Computed values

Q: What does M06-SX give for Be$_2$Zn$_3$Se$_4$Te (R3m)?
A: The computed band gap E$_g$ is 2.67 eV.

Task: estimate the GAM result for YNi$_4$Ga (Cmmm).
Answer: density of electronic states g(E) within roughly 0.2 eV on either side of the Fermi level 0.581 states/eV per atom

Task: estimate the SevenNet-l3i5 (machine-learned potential) result for TiTaMoRu (P4mm).
Answer: lowest zone-center optical phonon frequency (negative if imaginary) 99.18 cm-1

Task: estimate the DFT (r2SCAN) result for MgZn2In2O6 (R3m).
Answer: formation enthalpy -1.88 eV atom⁻¹

Q: What does optB88-vdW give for BaAuZn$_2$Ga (Imm2)?
A: The density of electronic states g(E) within roughly 0.2 eV on either side of the Fermi level is 0.545 states/eV per atom.

Task: estimate the DFT (r2SCAN) result for Co2Sn3Pb (Fmm2) (at 4 GPa).
Answer: computed band gap E$_g$ 0.00 eV

As measured, unstrained Pt (fcc, Fm-3m) has a plasma energy of 5.15 eV (optical).
Q: What does DFT (r2SCAN) give for Pt (-0.5% biaxial strain in the (110) plane)?
A: The density of electronic states g(E) within roughly 0.2 eV on either side of the Fermi level is 1.732 states/eV per atom, the average electron speed at the Fermi level is 4.397 10⁵ m/s, the polarization-averaged intraband plasma energy is 8.881 eV, the direction-averaged resistivity scaling figure of merit (ρ$_{0λ}$) is 3.642 10⁻¹⁶ Ω m², the total energy per atom referenced to zero strain is 0.511 meV per atom and the ⟨σ$_∥$⟩ (tension positive) is -1.161 GPa.

Task: estimate the DFT (r2SCAN) result for AgScSnO$_4$ (I-4) (remark: without LO-TO splitting).
Answer: highest-frequency Γ mode without LO–TO splitting 754 cm-1